First-principles data

Compound, Space group, System, Method, Remark, Result, expt.
monoclinic In5GaTe3Se3, #8, "2D sheet, 2 monolayers", PBE0@PBE, doubtful, ionization energy 5.92 eV, -
corundum-type Ti2O3, R-3c, -, DFT (LDA), doubtful, average DOS within approximately ±0.2 eV of the Fermi level 0.428 states/eV per atom, -
tetragonal Ga2InAsSb2, #119, "(100) slab, 8.3 Å thick film", DFT-PBEsol, -, nearest-neighbor distance averaged over all atoms 2.774 Å; extent of the slab's atomic coordinates along the surface normal 5.986 Å; shortest interatomic distance d_min 2.583 Å, -
wurtzite zinc sulphide, #186, "(11-20) slab, 5.8 Å thick film", PBE+D3(BJ), -, ionization energy 6.28 eV, ZnS (phase not stated): ionisation energy 7.5 eV (photothreshold)
cubic Mo (molybdenum), #229, "(111) slab, 6.3 Å thick film", PET-OMat-S (machine-learned potential), -, surface energy γ 3.04 J/m², "Mo (bcc, Im-3m): mean surface energy 2.2 J/m²"
Al6As2PSb3, P31m, "neutral P-on-Al antisite (next to 1 As and 3 Sb), 36-atom cell", DFT-HSE06, -, maximum site-projected spin moment 0.020 μ_B, -
monoclinic CrMnAlSb, #4, "(001) slab, 9.9 Å thick film", DFT-PBEsol, -, work function Φ 4.25 eV, -
trigonal AgAl, #164, "(10-10) slab, 10.3 Å thick film", WC, doubtful: it includes the strain energy of another functional's geometry, surface energy γ 1.01 J/m², -
rhombohedral PdPt3Se8, #148, -, MACE-MPA-0 (machine-learned potential), -, ΔEf -0.24 eV per atom, -
orthorhombic AlNbO4 (aluminum niobate), #65, -, DFT-PBE, -, volume 10.6 Å³ per atom, -
tetragonal BaAl4, #139, "Ga at the Al position (5-fold site), biaxial ε∥ = +1.5% on (001), doping level 1/20", DFT (LDA), -, a-axis lattice constant 4.544 Å; c 11.04 Å; average nearest-neighbor distance at the 5-coordinate dopant site 2.652 Å; change in average atomic volume -0.337 %, -
hexagonal NbWS2Se2, #187, "N at the Se position, doped with 25% nitrogen", PBE+D3(BJ), -, average DOS within approximately ±0.4 eV of the Fermi level 0.255 states/eV per atom, -